First-principles data

Compound & Space group & Theory & c44 [GPa] & Isotropic Poisson ratio (VRH) & Polycrystalline longitudinal sound velocity [km/s] & Shear sound speed (polycrystalline) [km/s] & θ_D^el [K] \\
\hline
tetragonal ordered Mg0.4Hg0.2Zn0.4Se & I-4m2 & PET-MAD-S 1.6 (machine-learned potential) & 28.19 & 0.326 & 3.969 & 2.017 & 228.7 \\